{"formula": "NbTa3As6P2", "sg": "Cm", "xc": "r2SCAN meta-GGA", "remark": "doubtful: it includes the strain energy of another functional's geometry", "E_mix (ref. Nb2As3P and Ta2As3P, both C2/m) [meV/atom]": 2.775}